r2SCAN gives monoclinic Ca3Ce2HfN6 (C2/m) an electrons per atom (filled shells, N 2p) of 4.3 and a band centre from the valence band top (filled shells, N 2p) of -1.44 eV.
r2SCAN gives monoclinic Eu2GeS4 (P2_1/m) an electrons per atom (filled shells, S 3p) of 4.6 and a band centre from the valence band top (filled shells, S 3p) of -4.21 eV.
r2SCAN gives hexagonal BaZnSiO4 (P6_3) an electrons per atom (filled shells, O 2p) of 5.3 and a band centre from the valence band top (filled shells, O 2p) of -2.18 eV.
r2SCAN+U predicts that tetragonal Rb2NpF8 (I4/mmm) has an electrons per atom (filled shells, Rb 4p) of 6.0, a band centre from the valence band top (filled shells, Rb 4p) of -7.18 eV, an electrons per atom (filled shells, Np 6d) of 1.3, a band centre from the valence band top (filled shells, Np 6d) of -3.64 eV, an electrons per atom (filled shells, Np 5f) of 3.2 and a band centre from the valence band top (filled shells, Np 5f) of -2.11 eV.
r2SCAN+U predicts that CrO2 (Pnma) has an electrons per atom (filled shells, Cr 3d) of 3.9, a band centre from the Fermi level (filled shells, Cr 3d) of -3.19 eV, an electrons per atom (filled shells, O 2p) of 4.8 and a band centre from the Fermi level (filled shells, O 2p) of -3.63 eV.
r2SCAN gives triclinic Mg3In2Sn6 (P-1) an electrons per atom (filled shells, Sn 5p) of 2.7 and a band centre from the Fermi level (filled shells, Sn 5p) of -3.10 eV.
r2SCAN+rVV10 gives triclinic C21H14BrClN2 (P-1) an electrons per atom (filled shells, C 2p) of 2.8, a band centre from the valence band top (filled shells, C 2p) of -4.91 eV, an electrons per atom (filled shells, H 1s) of 0.7, a band centre from the valence band top (filled shells, H 1s) of -6.03 eV, an electrons per atom (filled shells, N 2p) of 3.2 and a band centre from the valence band top (filled shells, N 2p) of -4.69 eV.
r2SCAN gives rhombohedral BaHg(SeO4)2 (R-3) an electrons per atom (filled shells, Ba 5p) of 6.0, a band centre from the valence band top (filled shells, Ba 5p) of -10.37 eV, an electrons per atom (filled shells, Hg 5d) of 9.9, a band centre from the valence band top (filled shells, Hg 5d) of -4.15 eV, an electrons per atom (filled shells, Se 4p) of 1.4 and a band centre from the valence band top (filled shells, Se 4p) of -5.30 eV.
r2SCAN+rVV10 predicts that tetragonal Ra2Sr2Sb2O (I4/mmm) has an electrons per atom (filled shells, Sb 5s) of 1.8, a band centre from the valence band top (filled shells, Sb 5s) of -7.89 eV, an electrons per atom (filled shells, Sb 5p) of 4.9, a band centre from the valence band top (filled shells, Sb 5p) of -1.07 eV, an electrons per atom (filled shells, O 2p) of 5.4 and a band centre from the valence band top (filled shells, O 2p) of -2.81 eV.
r2SCAN predicts that orthorhombic La3Ag2Sn (Cmmm) has an electrons per atom (filled shells, La 5d) of 2.2, a band centre from the Fermi level (filled shells, La 5d) of -1.76 eV, an electrons per atom (filled shells, La 4f) of 0.1, a band centre from the Fermi level (filled shells, La 4f) of -1.34 eV, an electrons per atom (filled shells, Ag 4d) of 9.8 and a band centre from the Fermi level (filled shells, Ag 4d) of -4.94 eV.
r2SCAN+rVV10 gives hexagonal RbV3Sb5 (P6/mmm) an electrons per atom (filled shells, Rb 4p) of 6.0, a band centre from the Fermi level (filled shells, Rb 4p) of -12.59 eV, an electrons per atom (filled shells, V 3d) of 4.0, a band centre from the Fermi level (filled shells, V 3d) of -1.96 eV, an electrons per atom (filled shells, Sb 5s) of 1.7 and a band centre from the Fermi level (filled shells, Sb 5s) of -9.64 eV.
r2SCAN predicts that paracostibite (CoSbS) has an electrons per atom (filled shells, S 3p) of 4.5 and a band centre from the valence band top (filled shells, S 3p) of -4.35 eV.
r2SCAN+rVV10 gives Cs3Rb2KH6 (C2/m) an electrons per atom (filled shells, Cs 5p) of 6.0, a band centre from the valence band top (filled shells, Cs 5p) of -8.42 eV, an electrons per atom (filled shells, Rb 4p) of 6.0, a band centre from the valence band top (filled shells, Rb 4p) of -10.62 eV, an electrons per atom (filled shells, K 3p) of 6.0 and a band centre from the valence band top (filled shells, K 3p) of -13.32 eV.
r2SCAN predicts that orthorhombic Ag14AuIn (Amm2) has an electrons per atom (filled shells, Ag 4d) of 9.9, a band centre from the Fermi level (filled shells, Ag 4d) of -4.81 eV, an electrons per atom (filled shells, Au 5d) of 9.8, a band centre from the Fermi level (filled shells, Au 5d) of -4.67 eV, an electrons per atom (filled shells, In 5s) of 1.4 and a band centre from the Fermi level (filled shells, In 5s) of -6.13 eV.
r2SCAN gives Ce2Zn5Sn (Cmcm) an electrons per atom (filled shells, Ce 5d) of 2.7, a band centre from the Fermi level (filled shells, Ce 5d) of -2.08 eV, an electrons per atom (filled shells, Ce 4f) of 1.2, a band centre from the Fermi level (filled shells, Ce 4f) of -0.32 eV, an electrons per atom (filled shells, Zn 3d) of 9.9 and a band centre from the Fermi level (filled shells, Zn 3d) of -7.35 eV.
r2SCAN gives orthorhombic Sc2Nb3Si4 (Pnma) an electrons per atom (filled shells, Sc 3d) of 1.9, a band centre from the Fermi level (filled shells, Sc 3d) of -1.85 eV, an electrons per atom (filled shells, Nb 4d) of 4.5, a band centre from the Fermi level (filled shells, Nb 4d) of -2.24 eV, an electrons per atom (filled shells, Si 3p) of 2.9 and a band centre from the Fermi level (filled shells, Si 3p) of -3.12 eV.
r2SCAN predicts that hexagonal Mg4Pt2GaAl (P-6m2) has an electrons per atom (filled shells, Pt 5d) of 9.2, a band centre from the Fermi level (filled shells, Pt 5d) of -3.80 eV, an electrons per atom (filled shells, Ga 4s) of 1.5, a band centre from the Fermi level (filled shells, Ga 4s) of -6.68 eV, an electrons per atom (filled shells, Ga 4p) of 3.0 and a band centre from the Fermi level (filled shells, Ga 4p) of -3.05 eV.
r2SCAN predicts that rhombohedral Zr4C2S (R-3m) has an electrons per atom (filled shells, Zr 4d) of 2.9, a band centre from the Fermi level (filled shells, Zr 4d) of -2.86 eV, an electrons per atom (filled shells, C 2p) of 3.3, a band centre from the Fermi level (filled shells, C 2p) of -3.42 eV, an electrons per atom (filled shells, S 3p) of 4.7 and a band centre from the Fermi level (filled shells, S 3p) of -5.30 eV.
r2SCAN predicts that orthorhombic Mg5PdPt6 (Immm) has an electrons per atom (filled shells, Pd 4d) of 9.5, a band centre from the Fermi level (filled shells, Pd 4d) of -2.64 eV, an electrons per atom (filled shells, Pt 5d) of 9.3 and a band centre from the Fermi level (filled shells, Pt 5d) of -3.04 eV.
r2SCAN+rVV10 gives monoclinic Y4BiTe2Se (P2/m) an electrons per atom (filled shells, Y 4d) of 2.2, an electrons per atom (filled shells, Bi 6s) of 1.5, a band centre from the Fermi level (filled shells, Bi 6s) of -11.68 eV, an electrons per atom (filled shells, Bi 6p) of 3.8, a band centre from the Fermi level (filled shells, Bi 6p) of -3.05 eV and an electrons per atom (filled shells, Te 5s) of 1.6.
r2SCAN+rVV10 gives hexagonal PbO (P6_3mc) an electrons per atom (filled shells, Pb 6s) of 1.7, a band centre from the valence band top (filled shells, Pb 6s) of -6.27 eV, an electrons per atom (filled shells, Pb 6p) of 1.2, a band centre from the valence band top (filled shells, Pb 6p) of -2.80 eV, an electrons per atom (filled shells, O 2p) of 4.9 and a band centre from the valence band top (filled shells, O 2p) of -2.58 eV.
r2SCAN+rVV10 gives Ag2PtI5 (Cm) an electrons per atom (filled shells, Ag 4d) of 9.9, a band centre from the Fermi level (filled shells, Ag 4d) of -3.38 eV, an electrons per atom (filled shells, Pt 5d) of 8.7, a band centre from the Fermi level (filled shells, Pt 5d) of -3.33 eV, an electrons per atom (filled shells, I 5p) of 5.2 and a band centre from the Fermi level (filled shells, I 5p) of -2.72 eV.
r2SCAN predicts that tetragonal YRh3As (I4mm) has an electrons per atom (filled shells, As 4p) of 3.4 and a band centre from the Fermi level (filled shells, As 4p) of -4.83 eV.
r2SCAN+rVV10 gives orthorhombic BaTm2S4 (Pnma) an electrons per atom (filled shells, Ba 5p) of 6.0, a band centre from the valence band top (filled shells, Ba 5p) of -11.92 eV, an electrons per atom (filled shells, Tm 5d) of 1.8, an electrons per atom (filled shells, S 3p) of 4.9 and a band centre from the valence band top (filled shells, S 3p) of -1.79 eV.
r2SCAN gives Y4SiPS2 (P2/m) an electrons per atom (filled shells, Y 4d) of 2.0, an electrons per atom (filled shells, Si 3p) of 3.2, a band centre from the Fermi level (filled shells, Si 3p) of -1.81 eV, an electrons per atom (filled shells, P 3p) of 4.0, a band centre from the Fermi level (filled shells, P 3p) of -3.15 eV and an electrons per atom (filled shells, S 3p) of 4.7.
r2SCAN+U predicts that monoclinic KCo(SO4)2 (C2/m) has an electrons per atom (filled shells, O 2p) of 4.9 and a band centre from the valence band top (filled shells, O 2p) of -2.93 eV.
r2SCAN+rVV10 predicts that monoclinic K(NH3)2I (C2/c) has an electrons per atom (filled shells, I 5p) of 5.7 and a band centre from the valence band top (filled shells, I 5p) of -0.43 eV.
r2SCAN+rVV10 predicts that C2H7N7O3 (Fdd2) has an electrons per atom (filled shells, N 2p) of 3.1 and a band centre from the valence band top (filled shells, N 2p) of -5.37 eV.
r2SCAN gives orthorhombic Na2LaTcN4 (Pmn2_1) an electrons per atom (filled shells, La 5d) of 1.4, a band centre from the valence band top (filled shells, La 5d) of -2.19 eV, an electrons per atom (filled shells, La 4f) of 0.2, a band centre from the valence band top (filled shells, La 4f) of -1.29 eV, an electrons per atom (filled shells, Tc 4d) of 4.5 and a band centre from the valence band top (filled shells, Tc 4d) of -4.04 eV.
r2SCAN predicts that rhombohedral Tl2PbMgO6 (R3) has an electrons per atom (filled shells, Tl 6s) of 0.8, a band centre from the valence band top (filled shells, Tl 6s) of -4.91 eV, an electrons per atom (filled shells, Tl 6p) of 0.7, a band centre from the valence band top (filled shells, Tl 6p) of -2.47 eV, an electrons per atom (filled shells, Pb 6s) of 0.9 and a band centre from the valence band top (filled shells, Pb 6s) of -6.59 eV.
r2SCAN predicts that La2Ga3Al5 (P-4m2) has an electrons per atom (filled shells, La 5d) of 2.2, a band centre from the Fermi level (filled shells, La 5d) of -2.53 eV, an electrons per atom (filled shells, La 4f) of 0.2, a band centre from the Fermi level (filled shells, La 4f) of -1.38 eV, an electrons per atom (filled shells, Ga 4s) of 1.0 and a band centre from the Fermi level (filled shells, Ga 4s) of -7.07 eV.
r2SCAN gives rhombohedral La2Cu15Al2 (R-3m) an electrons per atom (filled shells, La 5d) of 2.5, a band centre from the Fermi level (filled shells, La 5d) of -2.59 eV, an electrons per atom (filled shells, La 4f) of 0.2, a band centre from the Fermi level (filled shells, La 4f) of -2.27 eV, an electrons per atom (filled shells, Cu 3d) of 9.7 and a band centre from the Fermi level (filled shells, Cu 3d) of -3.19 eV.